Calculated properties

Ag5Sn (space group R32) by DFT-HSE06 → density of states within about 0.4 eV of the Fermi level 0.247 states/eV per atom
Sr2P (space group Fd-3m), (001) surface, 9.3 Å film by DFT-r2SCAN → mean distance to the nearest neighbour 2.971 Å, distance between the film's outermost nuclei 6.401 Å, shortest distance between two atoms 2.929 Å
MoBr4 (space group C2/m) by rVV10 → largest spin moment on one atom 0.753 μB
Zr4CuC2N (space group #166), (11-20) face, 4.9 Å thick layer by DFT-HSE06 → density of states within about 0.2 eV of the Fermi level 0.344 states/eV per atom
Ca2IrCuN (space group #123), neutral Cu self-interstitial, 30-atom cell, chemical potentials of the pure elements by DFT-HSE06 (remark: doubtful: it includes the strain energy of another functional's geometry) → formation energy 1.24 eV
C40 CrSi2 (space group #180), Br-for-Si substitution, 1 of 18 replaced by r²SCAN+rVV10 (remark: doubtful) → substitution energy 5.76 eV
ordered In0.25Ga0.25Al0.5N (space group #38), neutral vacancy on the In sublattice, 32-atom cell, chemical potentials of the pure elements by SCAN+rVV10 (remark: doubtful: it includes the strain energy of another functional's geometry) → formation energy 5.48 eV
TiMoNi4Si9 (space group #8) by DFT (LDA) → density of states within about 0.4 eV of the Fermi level 0.427 states/eV per atom
HfTa2NbC4 (space group #160) by PET-OMAD-S (machine-learned potential) (remark: without LO-TO splitting) → highest zone-center phonon frequency 694 cm⁻¹
Ga5AlN3As3 (space group #157) by DFT-PBEsol → elastic Debye temperature 365.2 K
ordered Hg0.5Zn0.5S (space group #160), (11-20) face, 7.9 Å thick layer by mBEEF → ionization potential 6.33 eV
Zr6Ga2P (space group #189) by DFT-r2SCAN → formation energy -0.79 eV per atom
PtZn3 (space group #59), (100) face, 8.7 Å thick layer by DFT-r2SCAN → mean distance to the nearest neighbour 2.607 Å, distance between the film's outermost nuclei 6.839 Å, shortest distance between two atoms 2.563 Å
Ca2VN3 (space group Cmc21), Ta substituting for V, 1 in 6 by DFT (LDA) (remark: doubtful: it includes the strain energy of another functional's geometry) → substitution energy -0.52 eV
CsAgCl2 (space group P4/nmm), neutral Cu interstitial, 32-atom cell by r²SCAN0 → calculated widest gap near the Fermi level 3.271 eV, largest spin moment on one atom 0.043 μB [experimental value: CsAgCl2 (Cmcm): optical gap = 4.38 eV (powder, indirect, microcrystals grown with NaCl additive (Na/Ag = 0.5), Tauc plot)]
Ba2SiGeN4 (space group I-4) by DFT-r2SCAN → volume 15.1 Å³ per atom
LiTiSi2O6 (space group #15), (110) face, 12.6 Å thick layer by DFT-r2SCAN → ionization potential 3.88 eV
CuGaOS (space group #14), (001) face, 14.7 Å thick layer by DFT-HSE06 → electron affinity 3.78 eV
Ni3Ti-type TiPt3 by SCAN+rVV10 (remark: doubtful: the average over energy may be far from the value at the Fermi level itself, and can even change the other way) → density of states within about 0.4 eV of the Fermi level 0.510 states/eV per atom
SrLaFeSnO6 (space group #7), Mn-for-Fe substitution, 1 of 4 replaced by EV93 (remark: not the ground state; doubtful: the moment doesn't fit the electron count, so bands are partly filled on this k-mesh) → net spin moment of the cell 18.84 μB, largest spin moment on one atom 4.016 μB
BaEu2NiO5 (space group #71), (100) face, 7.5 Å thick layer by DFT-PBEsol → net magnetic moment 1.44 μB per atom
Nb2CuAl3 (space group P63/mmc) by DFT-HSE06 → bulk modulus 161 GPa
W2MoS4Te2, sheet by DFT-PBEsol → calculated widest gap near the Fermi level 1.529 eV, calculated gap between filled and empty levels 1.529 eV
ZrAu2Ga (space group #225), (110) face, 7.0 Å thick layer by GAM → surface energy 1.12 J/m²